| Crystal | System | Theory | Remark | Result |
|---|---|---|---|---|
| gas-phase ion-pair formation e⁻ + AsCl2(NEtMe) → AsCl2⁻ + NEtMe⁺ (rearranged) + e⁻ | - | r2SCAN-D4//ωB97X-D3(BJ) | not checked against measurements; a ground state's spin is unsure | thermochemical threshold E_th(0 K) 6.07 eV |
| amorphous gallium zinc oxide with an atomic Ga:Zn ratio of 5:1 | O atom (bonded to 3 Ga; 3.62 Å from the defect) at interstitial H (charge -1; as H on metal; nearest metals Ga at 1.6 Å, Ga at 2.5 Å, Ga at 2.8 Å, Ga at 3.0 Å and Ga at 3.3 Å) | r²SCAN | not checked against measurements; a learned potential made the glass; usually not the lowest form at this charge; without the cell's charged background, about 0.2 eV higher per unit of positive charge; with the core hole its sign may differ | O 1s XPS binding energy shift (initial-state approximation) referenced to the mean of all O sites in the defect-free film -0.52 eV; initial-state ΔBE(O 1s) vs. the same atom without the defect -0.32 eV |
| NH3 on clean Pt(111) | undissociated, 0.94 molecules/nm² | RPBE | the same calculation in r2SCAN+rVV10 missed its lab check | energy of adsorption, negative when adsorption is favorable -0.65 eV |
| dried amorphous SiO2, with strained, exposed Si and 1.4 free OH per nm² | surface Si atom (bonded to 3 O, and to N of the adsorbate; 1.4 Å below the adsorbate-free surface's top heavy atom) beside reacted SiH(NMe2)3 (split into C4H13N2Si (on O) and C2H6N (on Si)), coverage 0.69 per nm² | HSE06 ΔSCF on r2SCAN+rVV10 geometries | its lab check passed, but had no case like this; one small patch, and a learned potential made the glass; the surface is metastable, as it has a lower form; other products may be lower | Si 2p3/2 XPS binding energy referred to the vacuum level of the surface before adsorption and calibrated to a single measured peak 108.40 eV; Si 2p3/2 core-level shift with respect to the substrate line -0.45 eV |